Computed values

* Au1 Hg1 Sc1 (space group Cmcm, No. 63): MACE-MPA-0 (machine-learned potential) elastic Debye temperature 191.5 K
* Cd1 Ga4 Sb4 Se1 (space group R3m, No. 160): DFT-HSE06 formation energy -0.34 eV per atom
* Nb5Ru (space group P4/mmm): SevenNet-0 (machine-learned potential) formation energy -0.09 eV per atom
* Se10 Sn2 Ti1 Zr2 (space group P3m1, No. 156), under uniaxial strain of -1.6% in the [1-100] direction: MVS calculated smallest direct gap 0.431 eV
* CdGa2 (space group I4/mmm): r2SCAN+SOC density of states within about 0.2 eV of the Fermi level 0.343 states/eV per atom, mean Fermi velocity 13.33 10⁵ m/s
* Ti8C2N3 (space group C2/m): DFT-HSE06 calculated band gap 0.00 eV
* F5 Ga1 Ni1 (space group Immm, No. 71): DFT-PBEsol formation energy -2.06 eV per atom
* ordered Mg1.5Zn0.5VO4 (space group R-3m, No. 166): DFT-r2SCAN volume 10.4 Å³ per atom